V_O + 2 H near the a-SiO2/a-InGaZnO4 interface (in the amorphous SiO2, 1.6 Å away from interface 1) was studied in HSE06 (remark: one site in one model; the passivant doesn't stay bonded at the defect; binding against interstitial H probably comes from the glass's unlike sites, not an attraction; includes a wider rearrangement of the stack; its depth differs with its charge; not checked against measurements), where its binding energy (positive if bound) relative to 2 separate atoms of interstitial H 4.1 Å into the amorphous SiO2, Fermi level at mid-gap of amorphous InGaZnO4 equals 1.06 eV. The reaction Mo(CO)6 → Mo(CO)5* + CO at a full inhibitor layer of CF3COOH (bound by CF3COOH + OH* → C2O2F3* + H2O; 3.4 per nm²), less one molecule per cell, on non-crystalline SiO2 with 4.1 surface OH groups per square nanometer (1.45 nm² surface unit cell) was studied in HSE06-D3(BJ)//r2SCAN+rVV10 (remark: not checked against measurements; one patch of a glass that a learned potential made; the slab has a lower form), where its ETS − E(separated reactants) equals 0.85 eV, its activation energy from the adsorbed state equals 1.47 eV, its inhibitor-induced shift in transition-state energy (inhibited minus uninhibited surface, each at its best site) equals 0.60 eV, its reaction energy to the adsorbed products, relative to the separated reactants equals 0.47 eV and its energy of the separated products relative to the separated reactants equals 0.67 eV. Mo(CO)6 adsorbed on a full inhibitor layer of trimethylamine (bound by NMe3 → C3H8N* + ½ H2; 3.4 per nm²), less one molecule per cell, on clean (110) facet of W (1.48 nm² surface unit cell) was studied in rev-vdW-DF2//r2SCAN+rVV10 (remark: not checked against measurements), where its non-dissociative adsorption energy (negative if bound) equals -0.48 eV. Within LAK on r2SCAN geometries, a Ga atom (bonded to 6 O; 2.42 Å from the defect) at interstitial H (charge -1; as a hydroxyl; nearest metals Ga at 2.4 Å, In at 2.4 Å, Zn at 2.5 Å, Zn at 2.7 Å and In at 3.1 Å) in a-InGaZnO (In:Ga:Zn = 2:2:1) (remark: such values missed their lab check; a learned potential made the glass; metals trap two of the electrons, and in HSE06 such forms are almost never as stable as charge +1; includes a lasting rearrangement of the glass) is found to have a C_Q(⁷¹Ga) of 9.1 MHz. the aqueous cleavage of the Ge-H bond of GeH(SiH3)2-H (a cluster model of SiGe) by OH⁻ (3 further explicit waters, etchant at 1 mol/L, direct path with no adduct) was studied in ωB97M-V/SMD//B3LYP-D4 (remark: this method missed its lab check), where its G_rel of the reactant complex (RC) at 25 °C, with the infinitely separated reactants set to zero equals 33.9 kJ/mol, its ΔGTS relative to the free reactants at 25 °C (Ge–O formed, Ge–H broken, H transferred) equals 125.5 kJ/mol and its product-complex free energy at 25 °C, referenced to the free reactants equals 24.5 kJ/mol. a Ga dangling bond (backed by three N) with added Cl near the interface of Al2SiO5 on GaN(0001) (0.8 Å into the GaN from interface 1, the Ga face, (0001), of GaN against Al2SiO5) was studied in HSE06 (remark: one site in one model; the passivant also bonds to other atoms), where its total spin magnetisation in charge state 0 equals 0.00 μ_B, its distance from the Cl atom to its nearest bonded neighbor, Ga, in the 0 charge state equals 2.189 Å and its IAO atomic charge of Cl for the defect in charge state 0 equals -0.17 e. Within PBEsol on r2SCAN geometries, Al on Ti's site in amorphous Ti35Al15N50 (mean over sites) (remark: not checked against measurements; a learned potential made the glass; some hops end in hardly any well; sites were chosen for an easy hop of the host's atom) is found to have an Em into a neighbouring V_Ti of 0.40 eV and a Q − Q_self for the vacancy hop, with Ti as the self-diffusing atom (barrier difference less binding) of -0.35 eV. bilayer α-In2Se3 with AbBcA BaCcB stacking (tetrahedral sides facing away from each other) (under 0.5 GPa of vertical compressive stress, atomic planes lettered upward, capitals mark anions) was studied in HSE06 on r2SCAN+rVV10 geometries (remark: not checked against measurements; a layer's own planes slip at some shifts, so it may keep its form only by symmetry), where its valence band maximum at 0.33 of the way from Γ to M relative to the upper vacuum level equals -5.484 eV, its fraction of the VBM probability density in layer 1 from the bottom equals 54 %, its fraction of the VBM probability density in layer 2 from the bottom equals 46 %, its CBM energy at the Γ point referenced to the top-surface vacuum level equals -4.126 eV, its CBM weight on layer 1 from the bottom equals 49 % and its CBM weight on layer 2 from the bottom equals 51 %. Within harmonic transition-state theory on rev-vdW-DF2, the reaction Al(C2H5)2(Cp)* → Al(C2H5)(Cp)* + C2H5* on Al/Co-terminated CoAl(110) (remark: this method missed its lab check on barriers; the program warned about an electronic state) is found to have a log₁₀ of the forward rate constant kf (s⁻¹) at 200 °C of 13.0, a log₁₀ of the forward rate constant kf (s⁻¹) at 300 °C of 13.0, a log₁₀ of the forward rate constant kf (s⁻¹) at 400 °C of 12.9, a base-10 logarithm of the per-site reverse rate constant in s⁻¹ at 300 °C and unit coverages of 9.1 and a log10 of the reactive uptake coefficient per gas-surface collision at T = 300 °C of 0.0. Within CCSD(T)//ωB97X-D3(BJ), the process e⁻ + Ta(OH)4 → Ta(OH)3 + OH⁻ (dissociative attachment, gas phase) (remark: not checked against measurements) is found to have a 0 K thermochemical limit for the reaction of 2.55 eV. Within B3LYP-D4/C-PCM with no outer waters, the aqueous [Ga(C3H10N2)(H2O)4]³⁺ ion (octahedral, singlet, ligand bound by 2 amine N; ligand, in any protonation state: 1,3-diaminopropane) is found to have a Ga-N(amino) bond length of 2.027 Å, a shortest Ga–Ow bond distance of 2.034 Å and a Ga–H2O bond length (max) of 2.059 Å. The reaction O-H* + MoO2Cl2 → O-MoOCl2(OH)* at a full inhibitor layer of trimethoxy(propyl)silane (bound by Si(nPr)(OMe)3 + H* → SiC5H13O2* + CH4O; 1.6 per nm²) on amorphous Ta2O5 with 4.7 OH per nm² (1.27 nm² cell, gas at 10 Pa) was studied in transition-state theory on optB88-vdW//r2SCAN+rVV10 (remark: not checked against measurements; one patch of a glass that a learned potential made; the product can fall back, so it assumes a further step that takes 1 s; the slab has a lower form; with estimated vibrations), where its log10 of net reaction events per site per second at 250 °C, disregarding competing reactions equals -5.0, its log10 of net reaction events per site per second at 400 °C, disregarding competing reactions equals -6.9 and its log10 of net reaction events per site per second at 550 °C, disregarding competing reactions equals -8.2. Within scalar-relativistic PBE0, an isolated neutral Mn–Hg atom pair (for the lowest-energy unrestricted determinant found) (remark: unlike r2SCAN's) is found to have a net unpaired electron count at an internuclear distance of 0.6 Å of 1, a net unpaired electron count at an internuclear distance of 0.7 Å of 1 and a net unpaired electron count at an internuclear distance of 0.8 Å of 1. Within HSE06 on r2SCAN geometries, an In atom (neighbours O at 2.04, 2.08, 2.13, 2.16 and 2.18 Å; nearest metal Zn at 3.01 Å; 4.5 Å from the defect) at interstitial H (charge 0; as H on metal; nearest metals Zn at 1.7 Å, Ga at 3.0 Å, Zn at 3.4 Å, In at 3.4 Å and In at 3.5 Å) in a-InGaZnO (In:Ga:Zn = 2:1:2) (remark: a learned potential made the glass; the structure isn't a minimum in HSE06; this method's Ga and In couplings were 30 to 70% too small in two measured radicals; the isotropic part lacks core polarization; this form is never the stable one in HSE06) is found to have an A_iso(¹¹⁵In) of -30.7 MHz, a ¹¹⁵In hyperfine interaction along the principal axis of weakest coupling of -27.8 MHz, an intermediate-magnitude principal value of the ¹¹⁵In hyperfine tensor of -31.9 MHz and a ¹¹⁵In hyperfine coupling tensor principal component (largest in magnitude) of -32.5 MHz. silicon nitride in P63/m (structure type β-Si3N4, tensile axis ∥ [0001], other σij = 0) was studied in RPBE, where its tensile Cauchy stress σ at a strain of 1% equals 4.67 GPa, its tensile Cauchy stress σ at a strain of 2.5% equals 11.1 GPa, its tensile Cauchy stress σ at a strain of 5% equals 20.7 GPa, its tensile Cauchy stress σ at a strain of 7.5% equals 28.9 GPa, its tensile Cauchy stress σ at a strain of 10% equals 35.6 GPa and its tensile Cauchy stress σ at a strain of 12.5% equals 41.0 GPa. Within r2SCAN on r2SCAN+rVV10 geometries, the reaction Si-CH3 + HF → Si-F + CH4 of one molecule with one Si-CH3 bond in organosilicate glass (SiCOH) with two methyl groups to three Si (modelled as Si27C18O45H54) (at one 1.84 Å bond picked as typical, with the attacked Si bonded to 3 O and 1 C, and the leaving C to 3 H and 1 Si at angles of 110°, 111° and 111° to the bond) (remark: the same calculation in r2SCAN+rVV10 missed its lab check on reaction energies; the glass is a bond-switching model) is found to have a reaction energy ΔE (from the isolated molecule and bare glass, byproduct released as gas, negative if favorable) of -1.60 eV. Within ωB97X-D3(BJ), gaseous Rh(C2H4)(C2H5)(acac)I (acac: acetylacetonate) is found to have a permanent electric dipole moment (μ) of 6.22 D. Within B2GP-PLYP-D3(BJ)//ωB97X-D3(BJ), the loss of CO from IrH(CO)4 to give IrH(CO)3 in the gas phase (remark: not checked against measurements) is found to have a D_0 of 1.25 eV. TaTe4 in P4/mcc (r2SCAN structure) was studied in PBEsol (remark: without dispersion, so weakly bound layers or chains may lie too far apart), where its ρ₀λ product along a (constant mean free path approximation) equals 72.7 ×10⁻¹⁶ Ω m², its (ρ₀λ)_c, constant mean free path equals 23.0 ×10⁻¹⁶ Ω m² and its ρ0λ from the directionally averaged conductivity in the constant-mean-free-path approximation equals 42.3 ×10⁻¹⁶ Ω m². the reaction CH3CH2CH3* → CH3CH2CH2* + H* on N-terminated ε-TaN(10-11) was studied in rev-vdW-DF2 (remark: not checked against measurements), where its reaction energy for separately adsorbed reactants and products equals -0.97 eV. the gas-phase reaction Ru(C2H5)Cp(CO)2 + cyclo[OSiH2OSiH2OSiH2OSiH2] → Ru(OSiH2OSiH2OSiH2OSiH2CH2CH3)Cp(CO)2 (second reactant: a molecular model of a siloxane ring of four Si; surface modeled: silica) was studied in r2SCAN-D4//ωB97X-D3(BJ) (remark: not checked against measurements; part of the path wasn't followed, so the barrier may be higher), where its H(TS) − H(separated reactants) at 298 K on the singlet (S = 0) surface equals 243.8 kJ/mol. Within r2SCAN ΔSCF on r2SCAN+rVV10 geometries, a Hf atom (in Cl3Hf; bonded to 3 Cl, and to 2 Si of the surface) of the adsorbed product of the step HfCl4 → HfCl3* + Cl* on bare Si(100) in the p(2×2) buckled-dimer reconstruction (θ = 0.85 nm⁻²) (remark: not checked against measurements; the product may have lower forms; less sure for a transition metal in a compound) is found to have an initial-state part of BE(Hf 4f7/2) − BE(4f7/2 of Hf bonded to 4 Cl in HfCl4 gas) of -0.57 eV. Ru_Ti in cubic strontium titanate was studied in DD-RSH-CAM (remark: not converged with the cell's size; less sure for a partly filled d or f shell; a charge may not be stable), where its (4+/3+) CTL above the VBM equals 0.19 eV and its (4+/3+) CTL below the CBM equals 4.08 eV. the aqueous cleavage of the Si-O bond of SiF3-OSi(OH)F2 (a cluster model of SiO2) by F⁻ (3 further explicit waters, etchant at 1 mol/L, associative path) was studied in ωB97M-V/SMD//B3LYP-D4 (remark: this method missed its lab check), where its electronic energy of the pre-reaction complex with respect to the separated reactants equals -64.9 kJ/mol, its Eel(INT1, adduct) − Eel(separated reactants) equals -114.0 kJ/mol, its electronic energy of the second transition state relative to the separated reactants (Si-F forms and H transfer) equals -83.1 kJ/mol, its E_elec rel. to isolated reactants (2nd intermediate, adduct) equals -92.6 kJ/mol, its relative electronic energy of TS3 (H transfer, separated reactants set to zero) equals -100.7 kJ/mol and its ΔE_elec of the adduct intermediate Int3 vs. separated reactants equals -106.7 kJ/mol.